Computed values

Nb₂S₁₁Tl₄ (space group P1̄) by SCAN -> ΔHf -0.6 eV/atom
AuI (space group P4₂/ncm) by RPBE (remark: it relaxed far from the starting structure) -> ΔHf -0.2 eV/atom; vs measured: formation enthalpy = 0 eV/atom (298 K)
AsSe₂Tl (space group P2₁/c) by r2SCAN0 -> ΔHf -0.3 eV/atom
CsCl-type AlRu by rev-vdW-DF2 -> ΔHf -0.6 eV/atom; vs measured: formation enthalpy = -120 kJ/mol, or -0.64 eV/atom
wurtzite OZn (space group P6₃mc) by rev-vdW-DF2 -> ΔHf -1.6 eV/atom; vs measured: formation enthalpy = -348.3 kJ/mol (zincite, 298 K)
AuITe (space group P2₁/c) by optB88-vdW -> ΔHf -0.1 eV/atom
antifluorite Na₂Te by r2SCAN+D4 -> ΔHf -1.1 eV/atom; vs measured: formation enthalpy = -351.3 kJ/mol (298 K)
β-Ga₂Se₃ by r2SCAN+D3 -> ΔHf -0.7 eV/atom; vs measured: Ga2Se3 (phase not stated): formation enthalpy = -0.841 eV/atom (298 K, emf cell)
Heusler Fe₂SnV by BEEF-vdW -> ΔHf 0.0 eV/atom
Ba₄O₁₀Ru₃ (space group Cmce) by optB86b-vdW -> ΔHf -2.1 eV/atom
Hf2InC MAX phase (space group P63/mmc) by DFT (LDA) -> ΔHf -0.8 eV/atom
zinc-blende InAs (space group F-43m) by RPBE -> ΔHf -0.2 eV/atom; vs measured: formation enthalpy = -0.304 eV/atom (298 K)
cotunnite-type BaI₂ by MACE-MPA-0 (a learned potential that was trained on PBE), at its own relaxed structure and not DFT's -> ΔHf -1.8 eV/atom; vs measured: formation enthalpy = -605 kJ/mol (298 K)
HgO₄S (space group Pmn2₁) by SCAN -> ΔHf -1.1 eV/atom; vs measured: formation enthalpy = -707.5 kJ/mol, or -1.222 eV/atom (298 K)
BaFe₂Se₃ (space group Pnma) by revPBE -> ΔHf -0.8 eV/atom
Mn2Al3Si3O11(OH)3 (space group P21/m) by vdW-DF3-opt2 -> ΔHf -2.5 eV/atom